With MACE-MPA-0 (machine-learned potential), we obtain for NbCoGa2 (space group P4/mmm) (-2% uniaxial strain along [100]) a lowest q = 0 optical phonon frequency ν_opt (minus sign if imaginary) of 122.2 cm⁻¹.

With N12, we obtain for Ca2FeO3 (space group P-3m1) a maximum local spin moment of 3.485 μB.